DFT results

* perovskite CaTiO3 supercell of 8 formula units with 2 Ti replaced by Ta and 1 Ca removed, lowest-energy config. found, stress = 0, SG P1, pseudocubic a ≤ b ≤ c: r²SCAN+rVV10 (remark: not checked against measurements; the perovskite cell's tilts and polarity may come from its cation order) average inter-octahedral bond angle at the shared anions 154.1 degrees, max. cell-angle deviation from 90° 1.1 degrees